Simulation summary

Within DFT (r2SCAN), the (10-11) surface of hexagonal Mn2Au2OS3 (space group P-6m2) is found to have a surface energy of 0.43 J/m².
The (1 0 1) surface of tetragonal Fe2Al2N (space group P-4m2) was studied in DFT (r2SCAN), where its surface energy equals 1.53 J/m².
Within DFT (r2SCAN), the (5 1 0) surface of monoclinic Be2Sc2Al4O11 (space group C2/c) is found to have a surface energy of 1.53 J/m².
Within DFT (r2SCAN), the (02-21) surface of rhombohedral TiNb15Co16Ge12Si4 (space group R3m) (spin-paired calculation) is found to have a surface energy of 2.65 J/m².
Within r²SCAN+rVV10, the (0 0 1) surface of tetragonal ThZrBi (space group P4/nmm) is found to have a surface energy of 1.33 J/m².
Within DFT (r2SCAN), the (02-21) surface of Mg2PtCu3 (space group R-3m) is found to have a surface energy of 1.50 J/m².
The (0 0 1) surface of monoclinic Co4Sc3Cr2V3O16 (space group P2) was studied in DFT (r2SCAN) (remark: may be polar), where its surface energy equals 1.34 J/m².
The (0 1 0) surface of monoclinic AlMo3Si2ON8H3 (space group Cm) was studied in r²SCAN+D4, where its surface energy equals 3.22 J/m².